r2SCAN molecular dynamics gives the recoil ejection of Cl from the surface of aminated monoclinic HfO2(001), with 3.8 bridging NH2 and 3.8 bridging OH per nm², then modified (added HCl: 0.9 per nm²) (kick along the outward normal to the Cl atom, which has 1 Cl-Hf bond to the surface and lies 0.25 Å below the highest atom, 1.06 nm² cell at 0 K) (remark: not checked against measurements; it probably comes clear as an ion, and the cost of making it neutral is counted) a threshold recoil energy of 6.05 eV and a ratio of the threshold recoil energy to the frozen-atom removal energy of 1.09.
r2SCAN molecular dynamics gives the recoil ejection of F from the surface of fluorinated anatase TiO2(001), with 4.7 terminal F per nm² (kick along the outward normal to the F atom, which has 1 F-Ti bond to the surface and is outermost, 1.28 nm² cell at 0 K) (remark: not checked against measurements) a threshold recoil energy of 6.98 eV and a ratio of the threshold recoil energy to the frozen-atom removal energy of 1.21.